{"compound": "half-Heusler TiPtSn", "method": "PBE", "directionally averaged hole effective mass (harmonic mean) [m0]": 0.740}
{"compound": "Mg2Cd3SeTe4", "space_group": "Cm, No. 8", "system": "+3% axial strain in the [010] direction", "method": "PBE", "directionally averaged hole effective mass (harmonic mean) [m0]": 0.269, "strain energy Es [meV atom⁻¹]": 3.411, "σ_uniaxial (tensile > 0) [GPa]": 1.109}
{"compound": "Ba4GeSeTe4", "space_group": "R3m, No. 160", "method": "rSCAN", "directionally averaged hole effective mass (harmonic mean) [m0]": 0.516}
{"compound": "SnGeTi2O8", "space_group": "Pmmm", "method": "PBEsol", "directionally averaged hole effective mass (harmonic mean) [m0]": 1.615}
{"compound": "baddeleyite TiO2", "observed": "TiO2 (anatase, I41/amd): hole mass 0.8 m_e", "method": "PBE", "directionally averaged hole effective mass (harmonic mean) [m0]": 1.014}
{"compound": "GeHfO4", "space_group": "F-43m", "method": "r²SCAN", "remark": "doubtful", "directionally averaged hole effective mass (harmonic mean) [m0]": 2.721}
{"compound": "GeSi2", "space_group": "Cm, No. 8", "system": "+1.5% strain along [001], no Poisson relaxation", "method": "GFN1-xTB (tight binding)", "remark": "doubtful: the gap is so narrow that the bands may be inverted", "directionally averaged hole effective mass (harmonic mean) [m0]": 0.259}
{"compound": "ZnO", "space_group": "R-3m", "observed": "ZnO (wurtzite, P63mc): hole mass 0.59 m_e", "method": "r2SCAN+rVV10", "remark": "doubtful", "directionally averaged hole effective mass (harmonic mean) [m0]": 0.777}
{"compound": "BeCd3Zn2S6", "space_group": "P3m1, No. 156", "method": "PBEsol", "directionally averaged hole effective mass (harmonic mean) [m0]": 0.429, "arithmetic mean of the Voigt and Reuss shear moduli [GPa]": 23.41, "Young's modulus (Voigt–Reuss–Hill average) [GPa]": 63.06, "elastic constant C11 [GPa]": 93.69, "elastic constant C12 [GPa]": 51.53}
{"compound": "Pb2ZrTiO6", "space_group": "Pmm2, No. 25", "system": "(010) in-plane biaxial strain of -2.4%", "method": "r2SCAN+rVV10", "remark": "doubtful", "directionally averaged hole effective mass (harmonic mean) [m0]": 0.535}
{"compound": "Li4NaF5", "space_group": "I4/mmm, No. 139", "system": "under +1.12% shear between [001] and [100]", "method": "PBE+D4", "remark": "doubtful", "directionally averaged hole effective mass (harmonic mean) [m0]": 2.342}
{"compound": "AlBN2", "space_group": "Pmma, No. 51", "system": "4.5 GPa", "method": "rev-vdW-DF2", "directionally averaged hole effective mass (harmonic mean) [m0]": 1.430}
{"compound": "Na2TaNbO6", "space_group": "P4/mmm, No. 123", "system": "under +1.12% shear between [001] and [100]", "method": "PBE", "remark": "doubtful", "directionally averaged hole effective mass (harmonic mean) [m0]": 1.637}
{"compound": "10H-ZnS", "observed": "ZnS (phase not stated): hole mass 0.58 m_e (300 K, zincblende and wurtzite not distinguished)", "method": "LDA", "directionally averaged hole effective mass (harmonic mean) [m0]": 0.359}
{"compound": "α-BeCl2", "space_group": "Ibam, No. 72", "system": "+4.5% axial strain in the [001] direction", "method": "rev-vdW-DF2", "directionally averaged hole effective mass (harmonic mean) [m0]": 2.538, "strain energy Es [meV atom⁻¹]": 9.177, "σ_uniaxial (tensile > 0) [GPa]": 3.152}
{"compound": "Li4SrSe2I2", "space_group": "P4/mmm", "system": "-1% uniaxial strain along [110]", "method": "RPBE", "directionally averaged hole effective mass (harmonic mean) [m0]": 0.787, "strain energy Es [meV atom⁻¹]": 0.185, "σ_uniaxial (tensile > 0) [GPa]": -0.373}